First-principles data

clean Rh(111), band of the in-plane vibration of H bonded to three Rh (the lower in wavenumber of 2 such; one mode per cell) at the reacting site before the step Et* + H* → C2H6 (earlier: C2H6 dissociates at a bond to H), 1.0 nm² surface cell by DFT (PBEsol) (remark: such values missed their lab check in r2SCAN+rVV10) → harmonic vibrational wavenumber ν̃ 781 cm^-1
cubic C [Fd$\bar{3}$m], Li substitutional ($\mathrm{Li_{C}}$), net spin moment: 2 μB for charge +1, 3 μB for charge 0 by HSE06 hybrid DFT (remark: the spin is unsure; such barriers missed their lab check, and real ones can be far lower) → Marcus hole-capture barrier, q = 0 0.40 eV
non-crystalline In$_2$O$_3$, O atom (bonded to 3 In; 3.09 Å from the defect) at an O vacancy with one H 2.8 Å away (charge -1; as H on metal; the missing O was bonded to 4 In; the metals nearest to the vacant site are In at 1.8 Å, In at 2.1 Å, In at 2.1 Å, In at 2.6 Å and In at 3.7 Å) by r2SCAN meta-GGA (remark: such values missed their lab check; a learned potential made the glass; it may ionize in a larger cell; metals trap two of the electrons, and in HSE06 such forms are almost never as stable as charge +1) → ¹⁷O quadrupolar coupling constant C_Q 4.01 MHz, EFG asymmetry parameter η 0.87
the aqueous cleavage of the Si-N bond of SiF3-N(SiH3)2 (a cluster model of silicon nitride) by OH⁻, 6 further explicit waters, etchant at 1 mol/L, associative path by ωB97M-V/SMD//B3LYP-D4 (remark: this method missed its lab check) → relative electronic energy of the pre-reactive complex (separated reactants set to zero) -31.2 kJ mol⁻¹, electronic energy of intermediate 1 (adduct) referenced to the infinitely separated reactants -158.9 kJ mol⁻¹, electronic energy of transition state 2, where the silicon–oxygen bond forms, relative to infinitely separated reactants -114.6 kJ mol⁻¹, relative electronic energy of the second intermediate (adduct, separated reactants set to zero) -120.4 kJ mol⁻¹, electronic energy of the third transition state (3 hydrogen transfers) with respect to the isolated reactants -76.9 kJ mol⁻¹, ΔE$_{elec}$ of the adduct intermediate Int3 vs. separated reactants -147.8 kJ mol⁻¹
polar orthorhombic (Pca21) Hf0.5Zr0.5O2 with La on 6.25% of the cation sites and H on 3.12% of the anion sites, stress-free, one quasi-random Hf15Zr15La2O62H2 cell by r2SCAN meta-GGA (remark: not checked against measurements) → lattice constant a 5.292 angstrom, b 5.081 angstrom, lattice parameter c 5.115 angstrom
clean W(110), surface W atom (bonded to 10 W, and to N and Ta of the adsorbate; 0.2 Å above the adsorbate-free surface's top heavy atom) beside the adsorbed product of the step Ta(NMe2)5 → Ta(NMe2)4* + NMe2*, coverage 0.88 × 10¹⁴ cm⁻² by PBEsol ΔSCF on r2SCAN+rVV10 geometries (remark: its lab check passed, but had no case like this; the product may have lower forms) → W 4f7/2 BE (vs. E$_F$, one-point calibration to experiment) 31.21 eV, ΔBE(W 4f7/2) vs. the substrate peak -0.18 eV
hydroxylated α-cristobalite SiO$_2$(101) (single silanols, 4.9 OH/nm²), reaction O-GaEt2* + NH2 → O-GaEt(CH2CH2)* + NH3 (hydrogen abstraction by a radical; following O-H* + GaEt3 → O-GaEt2* + C2H6; the grafted Ga is bonded to one O and one OH of the surface), cell area 1.63 nm² by HSE06-D3(BJ)//r2SCAN+rVV10 (remark: not checked against measurements; no other adsorption site was searched) → pre-reaction adsorption energy (negative = energetically favorable) -0.53 eV
wurtzite GaN [P63mc], B on Ga's site next to F on N's site, charge +1, spin 1/2, about C1 symmetry, nucleus: N with 4 Ga at 1.93 to 1.96 Å, 1.96 Å from the atom with the most spin by r2SCAN on HSE06 geometries (remark: this charge is never the stable one; in a test radical the isotropic part was over 25% off the all-electron value) → ¹⁴N Fermi contact hyperfine constant 41.4 MHz, ¹⁴N anisotropic hyperfine constant b (A∥ = a + 2b) 3.21 MHz
SrF2 [Fm-3m], fluorite-type structure, in tension along [110], other stresses relaxed by r2SCAN meta-GGA (remark: on a k-mesh that may miss the band edges) → calculated band gap at 0% tensile strain 7.60 eV, calculated band gap at 1% tensile strain 7.56 eV, calculated band gap at 2.5% tensile strain 7.50 eV, calculated band gap at 5% tensile strain 7.39 eV, calculated band gap at 7.5% tensile strain 7.27 eV, calculated band gap at 10% tensile strain 7.16 eV
reaction Al(N(CH3)2)3* → Al(N(CH3)2)2* + N(CH3)2* on Al/Sc-terminated Al3Sc(111) precovered with 2.0 (MeCp) per nm², supercell area of 2.03 nm² by harmonic transition-state theory on r2SCAN+rVV10//rev-vdW-DF2 (remark: the same calculation in rev-vdW-DF2 missed its lab check on clean surfaces' barriers; the surface itself rearranges; may be too fast, as any rise to the separated fragments isn't counted) → log10 of the forward rate constant in s⁻¹ at 200 °C 7.4, log10 of the forward rate constant in s⁻¹ at 300 °C 8.3, log10 of the forward rate constant in s⁻¹ at 400 °C 9.0, log₁₀ of the reaction probability per gas-surface collision at 300 °C, without blocking by the layer 0.0
non-crystalline Ru$_{54}$Al$_{36}$O$_{10}$, rapidly cooled from the liquid state by DFT (PBEsol) (remark: its elements have begun to separate, so it may depend on the cell's size; a learned potential made the glass) → mass-to-volume ratio m/V 8.03 g/cm3
amorphous In-Ga-Zn oxide (In:Ga:Zn = 1:3:6), O atom (neighbours Ga at 1.95 Å (which has 4 O), Zn at 2.02 Å (5 O), Zn at 2.11 Å (4 O), Zn at 2.24 Å (4 O); 1.94 Å from the defect) at an O vacancy holding one H (charge 0; as H on metal; the missing O was bonded to 1 Ga and 3 Zn; nearest metals Zn at 1.5 Å, Ga at 2.0 Å, Zn at 2.5 Å, Ga at 3.1 Å and Zn at 3.1 Å) by HSE06 on r2SCAN geometries (remark: not checked against measurements; a learned potential made the glass; this form is never the stable one in HSE06) → ¹⁷O Fermi contact term -71.0 MHz, smallest-magnitude principal component of the oxygen-17 hyperfine interaction -47.0 MHz, intermediate-magnitude principal value of the ¹⁷O hyperfine tensor -48.0 MHz, largest-magnitude ¹⁷O A-tensor principal component -119 MHz
clean monoclinic HfO$_2$($\bar{1}$11) surface, adsorbed product of the step SiH(NMe2)3 → SiH(NMe2)2* + NMe2*, coverage 0.76 × 10¹⁴ cm⁻² by r2SCAN on r2SCAN+rVV10 geometries (remark: the product may have lower forms) → vacuum-level shift upon adsorption (vs. the adsorbate-free surface) -1.00 eV
bare NiSi (010) substrate (Pnma axes, b < a, c), surface Si atom (bonded to 4 Ni and Si, and to In of the adsorbate; level with the adsorbate-free surface's top heavy atom) beside intact adsorbed InCl3, coverage 0.89 × 10¹⁴ cm⁻² by r2SCAN on r2SCAN+rVV10 geometries (remark: the thin slab distorts; the surface is metastable, as it has a lower form; partly dissociated, with a bond stretched by over 18%; at best metastable, as a reacted form is lower) → Si Bader charge (ground state) 0.23 e, q$_{Bader}$(Si) with the core hole (hole charge included) -0.54 e
initially bare Au(111), after adsorbing 20.6 O per nm², removal of one surface atom as AuO(g), 0.87 nm² cell by r2SCAN+rVV10 (remark: not checked against measurements; a rebuilt layer, which a real surface needn't reach; an upper bound) → lowest removal energy found among the sites, with any ligands supplied by the surface 5.33 eV
reaction of [TeO(OH)$_2$(H$_2$O)] with C$_4$H$_6$O$_6$ in water to give [Te(C$_4$H$_4$O$_6$)(OH)$_2$] and 2 H$_2$O, ligand, in any protonation state: L-tartrate by DLPNO-CCSD(T)/CBS//B3LYP-D4 plus ωB97M-V/SMD solvation with no outer waters (remark: not checked against measurements, and ωB97M-V/SMD's mean absolute error on binding constants is 9.3 log units) → base-10 logarithm of the equilibrium constant at 25 °C 6.1